AgTcO4 (I41/a), neutral silver vacancy, 24-atom cell
functional: DFT-LDA
total magnetic moment per cell: 0.999 μB
largest on-site spin moment: 0.188 μB